{"compound": "perovskite-type Sc3InB", "system": "under 6 GPa pressure", "method": "WC", "density of states within about 0.2 eV of the Fermi energy [states/eV per atom]": 1.071}